PBEsol gives Si lattice sites left vacant at random in orthorhombic Co2Si [Pnma] (12.0 per 100 lattice sites, i.e. 36% of the Si sublattice, ferromagnetic initialization) (remark: the lattice partly rebuilt itself on relaxing; a cell changed shape, which a film might not allow; not fully relaxed) a typical Si–Si nearest-neighbor distance of 2.97 angstrom, a typical separation of Si from its nearest Co neighbour of 2.24 angstrom and a typical Co–Co nearest-neighbor distance of 2.34 angstrom.

PBEsol predicts that Si randomly substituted for Zr in cubic ZrN [Fm-3m] (5.8 defects per 100 lattice sites, i.e. 12% of the Zr sublattice) has a typical Si–Si nearest-neighbor distance of 2.99 angstrom, a typical separation of Si from its nearest Zr neighbour of 2.97 angstrom, a typical separation of Si from its nearest N neighbour of 1.82 angstrom, a typical Zr–Zr nearest-neighbor distance of 3.15 angstrom, a typical separation of Zr from its nearest N neighbour of 2.24 angstrom and a typical N–N nearest-neighbor distance of 2.95 angstrom.